Simulation summary

fully H-terminated Si(110) surface dosed with a further 4.8 H atoms per nm², recoil ejection of H from the surface, T = 0 K, cell area A = 1.25 nm², outward recoil ⊥ surface, outermost H bound to 1 surface Si; r2SCAN molecular dynamics (remark: this method missed its lab check on differences between elements' cohesive energies); recoil ejection threshold 3.94 eV; E_th(recoil)/E_removal(frozen atoms) 1.04